DFT results

- elementary step CH2CHO* + O* → CH2CO* + OH* on Ru(0001): r2SCAN+rVV10//rev-vdW-DF2 (remark: the same calculation in rev-vdW-DF2 missed its lab check) energy barrier measured from the isolated adsorbed reactants 1.47 eV
- elementary step H2(ads) + F(ads) → HF(ads) + H(ads) on Mo(110): RPBE//rev-vdW-DF2 (remark: probably too high; only an estimate, as no saddle converged) energy barrier measured from the isolated adsorbed reactants 0.54 eV